Simulation summary

Calculations on Pt3Te7(0001) [P-3] with r2SCAN+rVV10 yield a surface energy per unit area of 0.36 J/m².

Calculations on Ta3GaSi5(11-1) [C2] with r2SCAN yield a surface energy per unit area of 2.01 J/m².

With r2SCAN, we obtain for ZnAu2SiSe4(121) [I-4] (remark: perhaps lowered by a distortion) a surface energy per unit area of 0.12 J/m².

With LDA, we obtain for LaPt3Se4(211) [Pm-3n] a surface energy per unit area of 0.80 J/m².

Calculations on Ba3Ca2As3(11-20) [P63/mcm] with r2SCAN+rVV10 yield a surface energy per unit area of 0.64 J/m².

With r2SCAN, we obtain for the (101) facet of rammelsbergite (NiAs2) (no spin) a surface energy per unit area of 0.72 J/m².

With r2SCAN, we obtain for LiNbO3-type MgSnO3(01-15) (remark: may be polar) a surface energy per unit area of 1.92 J/m².

Calculations on ReB2(10-11) [R-3m] with r2SCAN yield a surface energy per unit area of 2.62 J/m².

With r2SCAN, we obtain for the (110) surface of Si16C15N [Pm] (remark: may be polar) a surface energy per unit area of 2.49 J/m².

With r2SCAN, we obtain for CaWN2(111) [P21/m] a surface energy per unit area of 0.88 J/m².

With r2SCAN, we obtain for the (001) surface of Ta2NbCo3Si3 [Pnma] (no spin) a surface energy per unit area of 3.10 J/m².

Calculations on CoPt2(001) [I4/mmm] with r2SCAN yield a surface energy per unit area of 1.62 J/m².

With r2SCAN, we obtain for the (11-20) surface of MnAl2Si [P63/mmc] a surface energy per unit area of 1.35 J/m².

With r2SCAN+rVV10, we obtain for LaNd3Ag4Cl16(201) [P-4] (remark: perhaps lowered by a distortion) a surface energy per unit area of 0.38 J/m².

Calculations on the (001) surface of Cs6Cu12ScTi2Mo2ReTe8Se12S4 [Pm] with r2SCAN yield a surface energy per unit area of 0.12 J/m².

Calculations on Cd3SiO5(11-20) [R3m] with r2SCAN (remark: perhaps lowered by a distortion) yield a surface energy per unit area of 0.93 J/m².

With r2SCAN+rVV10, we obtain for the (103) surface of AgCuIn2Te4 [I-42m] a surface energy per unit area of 0.46 J/m².

Calculations on ZnHfO3(11-26) [R-3c] with r2SCAN yield a surface energy per unit area of 1.38 J/m².

With r2SCAN, we obtain for Sr2TeSe(10-14) [R-3m] a surface energy per unit area of 0.36 J/m².

Calculations on FeRuP(11-20) [P-62m] with r2SCAN yield a surface energy per unit area of 2.00 J/m².

With r2SCAN, we obtain for the (0001) surface of Ag2GaAl2C [P-3m1] a surface energy per unit area of 0.87 J/m².

Calculations on the (11-20) surface of Ti3Mo4 [R-3m] with r2SCAN yield a surface energy per unit area of 2.41 J/m².

With r2SCAN, we obtain for W2AlB2(130) [Cmmm] a surface energy per unit area of 2.40 J/m².

Calculations on YMgAlGeO6(11-1) [C2] with r2SCAN yield a surface energy per unit area of 1.24 J/m².

Calculations on TlAg7Bi8F32(110) [P4/mmm] with r2SCAN yield a surface energy per unit area of 0.49 J/m².

With r2SCAN, we obtain for the (100) surface of Be8Se3S5 [Cm] a surface energy per unit area of 0.55 J/m².

Calculations on PtTlPb(101) [P4/nmm] with r2SCAN+rVV10 yield a surface energy per unit area of 0.68 J/m².

Calculations on NaPbBi7Si6O24(11-20) [P3] with r2SCAN yield a surface energy per unit area of 0.64 J/m².

With r2SCAN+D4, we obtain for the (01-1) surface of LiC32O4N2H33 [P1] a surface energy per unit area of 0.12 J/m².

Calculations on the (11-20) facet of aktashite (Cu6Hg3As4S12) with r2SCAN yield a surface energy per unit area of 0.30 J/m².

Calculations on V5S6(001) [C2/m] with r2SCAN yield a surface energy per unit area of 0.52 J/m².

Calculations on the (110) surface of sulvanite Cu3NbS4 [P-43m] with r2SCAN yield a surface energy per unit area of 0.65 J/m².